DFT results

Task: estimate the r²SCAN molecular dynamics result for the recoil ejection of SiF from the surface of chlorine-terminated silicon (111) surface (one Cl per topmost atom) after replacing 7.8 chlorine atoms per square nanometer with fluorine (COM kick to SiF along the outward normal, 3 Si-Si bonds to slab, group's Si at depth 1.61 Å from topmost atom, A_cell = 1.15 nm², T = 0 K) (remark: this method missed its lab check on differences between elements' cohesive energies; the threshold for a recoil of one of its atoms alone could be quite different).
Answer: min. recoil energy required for ejection 7.30 eV and threshold recoil energy as a multiple of the removal energy without relaxation 1.20

Task: estimate the r²SCAN molecular dynamics result for the recoil ejection of Ti from the surface of (100) face of TiN with no adsorbed species (PKA: Ti with 5 Ti–N bonds to the surface, depth from topmost atom: 0.16 Å, direction: outward normal, cell: 0.71 nm², temperature: 0 K) (remark: not checked against measurements; the free atom's calculated spin isn't the real one's).
Answer: min. recoil energy required for ejection 9.03 eV and threshold recoil energy as a multiple of the removal energy without relaxation 0.97